First-principles data

When N solutes at the symmetric Σ3 (111)[1-10] tilt boundary in bcc W (interstitial, 1.44 solute atoms per nm²) is calculated with PBEsol + spin-orbit coupling + Landauer transport (remark: the same calculation in r2SCAN missed its lab check on pure metals' clean boundaries; may not be converged), the solute-induced increase in specific grain boundary resistance is -0.090 fΩ m², the Sharvin-corrected specific resistance is 1.36 fΩ m², the mean reflection coefficient for electrons is 51.7 % and the ballistic Landauer conductance per unit area is 0.3816 ×10¹⁵ S/m².
We ran r²SCAN + Landauer transport on Co at the Σ13 (510)[001] symmetric tilt grain boundary in fcc Cu (substituting for Cu, 1.02 solute atoms per nm²) (remark: this method missed its lab check on pure metals' clean boundaries; the functionals differ widely on the added resistance; what a magnetic solute adds depends strongly on the functional; may not be converged) and found that its solute-induced increase in specific grain boundary resistance is 0.006 fΩ m², its Sharvin-corrected specific resistance is 0.118 fΩ m², its mean reflection coefficient for electrons is 11.8 % and its ballistic Landauer conductance per unit area is 0.9962 ×10¹⁵ S/m².